ceria (CeO2), substitutional Sb impurity at the Ce site (Sb_Ce); r2SCAN with HSE06 band edges (remark: a further charge may be stable; this method missed its lab check); only stable charge 1 e
InGaZnO4 (space group P2/m), vacant Zn site (Va_Zn), Ga and Zn ordered in rows, charge +1, spin 1/2, about C1 symmetry, nucleus: O with 1 O at 1.32 Å, 1 Ga at 2.03 Å and 1 Zn at 2.18 Å, 1.32 Å from the atom with the most spin; HSE06 (remark: the state is in doubt); isotropic ¹⁷O hyperfine coupling a -39.8 MHz; axial ¹⁷O hyperfine coupling b (A∥ = a + 2b) -62.9 MHz; quadrupole coupling eQVzz/h of ¹⁷O -13.6 MHz; field-gradient asymmetry η 0.63; net spin on the atom (in its Voronoi cell) 0.349 electrons; net s spin on the atom (in its PAW sphere) 0.007 electrons
amorphous Ga2O3 (a-Ga2O3), Ga atom (bonded to 5 O; 3.95 Å from the defect) at an O vacancy holding one H (charge +1; as H on metal; the missing O was bonded to 3 Ga; nearest metals Ga at 1.8 Å, Ga at 1.9 Å, Ga at 2.4 Å, Ga at 3.3 Å and Ga at 3.6 Å); HSE06 on r2SCAN geometries (remark: such values missed their lab check; a learned potential made the glass; the sign means little, as η is near 1); quadrupole coupling C_Q of ⁷¹Ga -11.0 MHz
hexagonal GaN, interstitial Al atom (Al_i); DD-RSH-CAM (remark: a lower state may be missing; this method missed its lab check); transition level above valence band (+3/+1) 2.89 eV; transition level below conduction band (+3/+1) 0.74 eV
RuAl (CsCl structure) Σ3 (112)[1-10] STGB containing Mn substituted for Ru, solute coverage of 2.29 nm⁻²; r2SCAN; shortest Mn-Ru distance 2.53 Å; shortest Mn-Al distance 2.61 Å; Bader charge of the Mn solute 0.30 e; expansion normal to the boundary, relative to the clean one 0.01 Å; magnetic moment of the Mn solute 3.45 μB
SiO2/GaN (polar faces), Si atom (bonded to 3 O at 1.62 to 1.65 Å; 1.4 Å from the defect's centre; 4.0 Å into the amorphous SiO2 from the interface at the Ga face (0001) of GaN) at an O vacancy (charge 0; 3.6 Å into the amorphous SiO2 from the interface at the Ga face (0001) of GaN) in a stack; PBEsol ΔSCF on HSE06 geometries (remark: atoms' shifts narrowly missed their lab check; one small model of the interface; the frozen core made Si's shifts 12% too large in test molecules); core-level Si 2p binding-energy shift (relative to the same atom without the defect) -0.87 eV; initial-state part of the Si 2p shift (relative to the same atom without the defect) -0.17 eV; final-state (screening) part of the Si 2p shift (relative to the same atom without the defect) -0.70 eV
NH/m-HfO2(-111) adsorption system, fluorinated surface with 18.3 fluorine atoms/nm², coverage 0.76 × 10¹⁴ cm⁻², molecular state; r2SCAN+rVV10 (remark: the surface is metastable, as it has a lower form; a bond of the surface opens); deformation energy of the surface 2.09 eV; deformation energy of the adsorbate 0.01 eV; interaction energy of the deformed adsorbate and surface -3.58 eV; nonlocal dispersion term of the adsorption energy 0.06 eV; zero-point energy change on adsorption 0.24 eV; highest harmonic wavenumber of the adsorbate 3428 cm-1
gas-phase reaction BH2F → BHF + H; a collision-limit estimate on ωB97M(2)//PBE0-D3(BJ) (remark: not checked against measurements); log10 of an upper bound on the high-pressure rate constant in s⁻¹ (200 °C) -31.5; log10 of an upper bound on the high-pressure rate constant in s⁻¹ (300 °C) -23.0; log10 of an upper bound on the high-pressure rate constant in s⁻¹ (400 °C) -17.0
aqueous conversion of [CrF(OH)3(H2O)2]⁻ (octahedral, quartet) to [CrF(OH)3(H2O)]⁻ (square pyramidal, quartet), atom balance closed with H2O(liq); LC-ωPBE-D3(BJ)/SMD//B3LYP-D4 with no outer waters (remark: not checked against measurements); standard Gibbs energy change at 25 °C 14.1 kJ/mol
B1-MgO/B1-CaO (001) superlattice, 2/2 cation monolayers per period, no external stress, P4/nmm phase, a ≤ b in pseudocubic notation; LDA (remark: not checked against measurements); lattice constant a 4.517 Å; lattice constant b 4.517 Å; lattice constant c 4.404 Å; volume per formula unit 22.46 Å³
adsorbed AlCl3 on the hydroxylated (001) surface of monoclinic ZrO2, with 7.5 bridging OH groups per nm², coverage 0.93 × 10¹⁴ cm⁻², molecular state; r2SCAN+rVV10; net Bader charge on the adsorbate 0.16 e; vacuum level shift on adsorption 1.35 eV
layer of atomic F on the Ru(0001) surface, 10.5 F atoms per nm²; RPBE on rescaled rev-vdW-DF2 geometries (remark: the same calculation in rev-vdW-DF2 missed its lab check on pure metals); mean adsorption energy per F atom (F taken from gaseous HF minus ½ H2, negative if exothermic) 0.04 eV